First-principles data

antimony sulfobromide (space group Pnma) by r²SCAN+rVV10, averaged at 300 K => mean hole mass 1.05 mₑ
K2RhInH6 (space group R-3m) by a calculation of effective masses (r²SCAN on HSE06's structure, without spin-orbit coupling) => mean hole mass 0.23 mₑ, density-of-states mass of the electrons 1.61 mₑ, electron mass in the lightest direction 0.52 mₑ, electron mass in the heaviest direction 0.93 mₑ, electrons' distance to the next band at their edge 0.30 eV, density-of-states mass of the holes 0.59 mₑ